Simulation summary

Formula	Symmetry	Theory	Density of states within about 0.2 eV of the Fermi level [states/eV per atom]
Nb2C	P-3m1	DFT-HSE06	0.217